Calculated properties

Formula, Space group, System, Method, Result
RhAl5 intermetallic, Amm2, "neutral vacant Rh site, 36-atom simulation cell", DFT (PBEsol), density of states within about 0.4 eV of the Fermi level 0.412 states/eV per atom
Ni3AgAl6 intermetallic, P-3m1, -, EAM (force field), elastic constant C11 72.15 GPa; elastic constant C12 82.68 GPa; elastic constant C13 45.02 GPa; elastic constant C33 100.5 GPa; elastic constant C44 -15.53 GPa; highest zone-centre vibration of the computed cell 326.0 cm⁻¹